Compound; Symmetry; Case; Method; Result
copper selenate; #15; V_Se[0], 36-atom cell; DFT (LDA); "net spin moment of the cell 1.999 μB; largest spin moment on one atom 0.549 μB"
NaScGe2O6; C2/c; -; r2SCAN+D3(BJ)-ATM; formation energy -2.46 eV/atom
In3AsS3; #1; -; DFT (r2SCAN); "lattice constant a 4.081 Å; lattice constant b 7.133 Å; lattice constant c 7.178 Å"
Ba5Ag; P4/mmm; (101) surface, 8.1 Å film; hybrid DFT (HSE06); calculated band gap 0.00 eV